According to r2SCAN, Y₂AmF₈ [C2/m] has a volume of 13 Å³/atom.